First-principles data

| Crystal | Symmetry | System | Method | Remark | Equilibrium activation energy Q for diffusion via Zr vacancies in the Zr-rich limit, measured from its lowest-energy site [eV] | Q (V_Zr mechanism, equilibrium, N-rich, from the most stable site) [eV] |
|---|---|---|---|---|---|---|
| ZrN | Fm-3m | dissolved La, rich limits set by the pure elements or spontaneous vacancies, ignoring other compounds | DFT-r2SCAN | this method missed its lab check | 6.35 | 4.14 |